First-principles data

formula & system & method & remark & isotropic ⁷³Ge hyperfine coupling a [MHz] & axial ⁷³Ge hyperfine coupling b (A∥ = a + 2b) [MHz] \\
\hline
diamond-cubic Ge & Sb$_{\mathrm{Ge}}$–V$_{\mathrm{Ge}}$ complex, at the measured lattice, charge -2, spin 1/2, about Cs symmetry, nucleus: Ge with 4 Ge at 2.45 to 2.46 Å, 4.3 Å from the atom with the most spin, mean of 2 alike & HSE06 hybrid DFT & probably depends on the cell's size; the isotropic part lacks core polarization & -3.96 & -1.07 \\